First-principles data

When the first transition state in the aqueous cleavage of the Ge-Ge bond of GeH2(OH)-GeH3 (a cluster model of germanium) by water (helped by NH3) (3 further explicit waters, etchant at 1 mol/L, associative path; at this point: Ge-O forms and H transfer) is calculated with ωB97M-V/SMD//B3LYP-D4, the WBI of the Ge–Ge bond to the leaving group is 0.97, the partial charge on the central Ge from IAO population analysis is 0.67 e, the IAO partial charge of the leaving germanium atom is 0.24 e and the Wiberg bond index of the forming Ge–O bond is 0.22.

When the reaction N2H4 → NHNH2* + H* (dissociative adsorption) on bare monoclinic HfO2(-111) (1.31 nm² cell) is calculated with r²SCAN+rVV10, the length of the new hydrogen–oxygen bond in the reaction product is 1.06 Å and the length of the new nitrogen–hafnium bond in the reaction product is 2.25 Å.

When interstitial O near the interfaces of the ZrO2/SiO2 stack on Si(001) (1.5 Å into the amorphous SiO2 from interface 3, the second interface of SiO2 with ZrO2, bonded to 1 O + 1 Si at charge 0, bonded to 2 Si at charge -2, Fermi level at the VBM of Si, against O2 molecules) is calculated with HSE06 hybrid DFT (remark: one site in one model; not converged with the cell's size; not checked against measurements), the E_form(q = -1) is 0.71 eV and the E_form(q = -2) is -0.58 eV.

We ran HISS on the In-vacancy pair (In_{Zn}–Va_{O}) in wurtzite zinc oxide (space group P63mc) (net spin 0 μB at charge +3 and 1 μB at charge +2, in a metastable form at charge +2) (remark: one charge is never the lowest (negative U); the pair isn't bound at some charges; one vibration describes it poorly; from an extrapolated curve; such barriers missed their lab check, and real ones can be far lower) and found that its classical barrier to electron trapping by the defect in charge state +3, from configuration-coordinate curves is 0.15 eV, its Marcus barrier for electron capture in charge state +3 is 0.02 eV and its Marcus barrier for valence-band hole capture by the +2 charge state is 0.00 eV.

When the C-Mg pair (C_{O}–Mg_{Zr}) in m-zirconium dioxide (charge -1, spin 1/2, on the O site with 3 Zr at a mean 2.09 Å, about C1 symmetry, nucleus: Zr with 6 O at 2.10 to 2.29 Å and 1 C at 2.38 Å, 2.38 Å from the atom with the most spin) is calculated with DD-PBE0 on HSE06 geometries (remark: this charge is never the stable one; the isotropic part lacks core polarization), the ⁹¹Zr anisotropic hyperfine coupling constant b (A∥ = a + 2b) is -9.65 MHz.

We ran RPBE//r²SCAN+rVV10 on the reaction N (adatom) + Si (top layer) → N (top layer) + Si (adatom) (an adatom's exchange into the top layer) on clean Si(001)-(2×1) under −1.5% biaxial strain (2.29 nm² cell) (remark: not checked against measurements; may be too high, as neighbouring dimers tilt alike at a saddle) and found that its forward barrier, highest climb from a minimum to a saddle point is 0.92 eV and its backward barrier, largest climb from a minimum to a saddle is 0.53 eV.

When Ti(NMe2)4 adsorbed on fluorinated bixbyite In2O3(111), with 3.4 bridging F per nm² (coverage 0.56 per nm², intact) is calculated with HSE06-D3//r²SCAN+rVV10 (remark: not checked against measurements; a bond of the surface opens), the adsorption energy, defined as E(adsorbate/surface) − E(surface) − E(free adsorbate) is -2.64 eV.

When the fourth intermediate in the aqueous cleavage of the Si-N bond of Si(NH2)2(OH)-N(SiH3)2 (a cluster model of silicon nitride) by H3PO4 with H3O⁺ (3 further explicit waters, etchant at 1 mol/L, its parts already together, associative path; at this point: adduct) is calculated with ωB97M-V/SMD//B3LYP-D4, the Si(central)–N(leaving) Wiberg index is 0.43, the partial charge on the central Si from IAO population analysis is 1.76 e and the IAO partial charge of the leaving nitrogen atom is -1.07 e.